First-principles data

Compound & Space group & Case & Functional & Remark & Smallest ħω of the three localized N modes in a rigid host lattice [meV] & N LVM energy (middle of 3 modes, fixed host) [meV] & Highest N vibrational frequency ħω in the rigid-lattice approximation [meV] \\
\hline
RuO2 & P42/mnm, no. 136 & bound N–vacancy pair, with the vacancy on the O site,, nitrogen with 3 Ru in its first coordination shell & r2SCAN meta-GGA & run without spin, though r2SCAN would give the crystal moments & 50 & 54 & 94 \\